Simulation summary

HfTi₂N₃ (Cmcm, orthorhombic) was studied in r2SCAN meta-GGA, where its net magnetic moment μ equals 0.00 μB/atom.
NiTa₂O₆ (P321, trigonal) was studied in r2SCANh, where its net magnetic moment μ equals 0.00 μB/atom.
Within r2SCAN meta-GGA, AgCu₂O₄ (P2₁/c, monoclinic) (remark: the magnetic order is undecided) is found to have a net magnetic moment μ of 0.13 μB/atom.
NbSiAs (P4/nmm, tetragonal) was studied in DFT (PBEsol), where its net magnetic moment μ equals 0.00 μB/atom.
CdBeS₂ (P2₁2₁2₁, orthorhombic) was studied in r2SCAN+rVV10, where its net magnetic moment μ equals 0.00 μB/atom.
Within r2SCAN+rVV10, Cs2UO4 (I4/mmm) is found to have a net magnetic moment μ of 0.00 μB/atom.
FeAlGe₂O₇ (P1̄, triclinic) was studied in r2SCAN+U, where its net magnetic moment μ equals 0.00 μB/atom.
Cs₂K₂PdTe₂Cl₂ (Pbam, orthorhombic) was studied in r2SCAN+rVV10, where its net magnetic moment μ equals 0.00 μB/atom.
Within r2SCAN+rVV10, Cs2NiSiTe4 (C2/c) is found to have a net magnetic moment μ of 0.00 μB/atom.
Gd₁₅MoO₂₄ (R3̄, rhombohedral) was studied in HSE06 hybrid DFT, where its net magnetic moment μ equals 0.00 μB/atom.
GdAuO₃ (Pbcm, orthorhombic) was studied in r2SCAN meta-GGA, where its net magnetic moment μ equals 0.00 μB/atom.
Within r2SCAN meta-GGA, Ni10Al7Bi (I4/mmm) is found to have a net magnetic moment μ of 0.00 μB/atom.
Within r2SCAN meta-GGA, Pb₂Mg₃₁Zr₁₅O₆₄ (Pm, monoclinic) is found to have a net magnetic moment μ of 0.00 μB/atom.
Within r2SCAN meta-GGA, AgBi₂O₆ (C2/m, monoclinic) is found to have a net magnetic moment μ of 0.00 μB/atom.
AgIn₂SbTe₂ (I4̄m2, tetragonal) was studied in HSE06+D3, where its net magnetic moment μ equals 0.00 μB/atom.
Within r2SCAN+rVV10, HgBe₂Te₃ (I4̄m2, tetragonal) is found to have a net magnetic moment μ of 0.00 μB/atom.
Si₃O₃(PO₄)₂ (P1, triclinic) was studied in r2SCAN+rVV10, where its net magnetic moment μ equals 0.00 μB/atom.
Within r2SCAN meta-GGA, Ti2OsAl (Pmma) is found to have a net magnetic moment μ of 0.00 μB/atom.
Within r2SCAN meta-GGA, TiVMo (P3m1) (remark: the magnetic order is undecided) is found to have a net magnetic moment μ of 0.15 μB/atom.
Within r2SCAN meta-GGA, Ca5AlSiSb (Ima2) is found to have a net magnetic moment μ of 0.00 μB/atom.
CoIr₂ (P6₃/mmc, hexagonal) was studied in r2SCAN meta-GGA, where its net magnetic moment μ equals 0.00 μB/atom.
Li2LaGdNb20O32 (P1) was studied in r2SCAN meta-GGA (remark: the magnetic order is undecided), where its net magnetic moment μ equals 0.12 μB/atom.
NaLi₂Sb (Fm3̄m, cubic) was studied in r2SCAN meta-GGA, where its net magnetic moment μ equals 0.00 μB/atom.
Within r2SCAN meta-GGA, La₂ScTiGe₂ (Immm, orthorhombic) is found to have a net magnetic moment μ of 0.53 μB/atom.
Within r2SCAN+rVV10, ilmenite-type NiMnO₃ is found to have a net magnetic moment μ of 0.20 μB/atom. In the lab, NiMnO3 (R-3) shows a saturation moment per atom of 0.088 μB (298 K, room temperature, not ground state).
Within r2SCAN+rVV10, Cs₂LiInBi₂ (P4̄m2, tetragonal) is found to have a net magnetic moment μ of 0.00 μB/atom.
Within r2SCAN meta-GGA, PbCd₇Cl₁₂F₆ (P312, trigonal) is found to have a net magnetic moment μ of 0.00 μB/atom.
K₂CaHgF₆ (R3, rhombohedral) was studied in r2SCAN meta-GGA, where its net magnetic moment μ equals 0.00 μB/atom.
Within r2SCAN meta-GGA, LuTi₂B₆ (R3̄m, rhombohedral) is found to have a net magnetic moment μ of 0.00 μB/atom.
Pd2ThSe2 (P-3m1) was studied in r2SCAN meta-GGA, where its net magnetic moment μ equals 0.00 μB/atom.
Ba₂La₃Ti₃NbO₁₅ (P3c1, trigonal) was studied in HSE06 hybrid DFT, where its net magnetic moment μ equals 0.00 μB/atom.
Within r2SCAN meta-GGA, Zr₃Ni (Cmcm, orthorhombic) is found to have a net magnetic moment μ of 0.00 μB/atom.